Computed values

## KICl2 (C2/c), (001) surface, 4.3 Å film
SG4 results
VBM depth below vacuum: 6.07 eV

## LaRu2In2B (P4/mmm), P substituting for B, 1 in 4
DFT-LDA results
remark: doubtful: it includes the strain energy of another functional's geometry
substitutional energy: -0.82 eV

## HfAsO4F (C2/m), Se substituting for O (site 1 of 3), 1 in 16
MACE-MPA-0 (machine-learned potential) results
substitutional energy: 3.23 eV

## Au12Ge (Im-3, #204), (001) surface, 11.5-Å-thick slab
DFT (PBEsol) results
remark: doubtful
electronic density of states near the Fermi level (within about 0.2 eV): 0.393 states/eV per atom